a-SiO₂ slab with 4.1 surface OH per nm², reaction O-H* + SiMe2(C2H4CF3)(NMe2) → O-SiMe2(C2H4CF3)* + HNMe2 (SiMe2(C2H4CF3)(NMe2) = (dimethylamino)dimethyl(3,3,3-trifluoropropyl)silane), surface cell area 1.45 nm², p = 10 Pa | transition-state theory on optB88-vdW//r2SCAN+rVV10 (remark: r2SCAN+rVV10 missed its lab check on sticking probabilities; one patch of a glass that a learned potential made; the saddle may be that of another motion; the slab has a lower form) | log10(r_net / s⁻¹) per site at 150 °C, competing reactions neglected: 3.2 | log10(r_net / s⁻¹) per site at 250 °C, competing reactions neglected: 2.3 | log10(r_net / s⁻¹) per site at 350 °C, competing reactions neglected: 1.4 | log10(r_net / s⁻¹) per site at 450 °C, competing reactions neglected: 0.7
amorphous Si₃N₄ film surface with NH₂ and NH site densities of 4.3 and 4.3 nm⁻², respectively, reaction N-H* + Mo(NtBu)2(NMe2)2 → N-Mo(NtBu)2(NMe2)* + HNMe2 (Mo(NtBu)2(NMe2)2 = bis(tert-butylimido)bis(dimethylamido)molybdenum) at a full inhibitor layer of acetylacetone (enol) (bound by Hacac + NH2* → C5H7O2* + NH3; 3.4 per nm²), less one molecule per cell,, surface cell area 1.16 nm², p = 10 Pa | transition-state theory on optB88-vdW//r2SCAN+rVV10 (remark: not checked against measurements; crowded by its periodic images; from a constrained structure, not a true saddle; its edge-sharing tetrahedra may be unusually reactive; one patch of a glass that a learned potential made; the slab has a lower form; with estimated vibrations) | log10(r_net / s⁻¹) per site at 150 °C, competing reactions neglected: -30.9 | log10(r_net / s⁻¹) per site at 250 °C, competing reactions neglected: -26.0 | log10(r_net / s⁻¹) per site at 350 °C, competing reactions neglected: -22.6